We ran DFT-PBEsol on AgCu in R-3m and found that its formation energy per atom is 0.11 eV atom⁻¹.
We ran DFT-r2SCAN on W3Au in Pm-3n ([111] axis strained uniaxially by -1.6%) and found that its cell length a is 5.041 Å, its volumetric mass density is 19.41 g/cm3, its mean NN distance is 2.595 Å, its shortest bond length from Au to its first coordination sphere is 2.818 Å, its longest center-to-vertex distance in the Au coordination polyhedron is 2.818 Å and its average lateral strain is 0.747 %.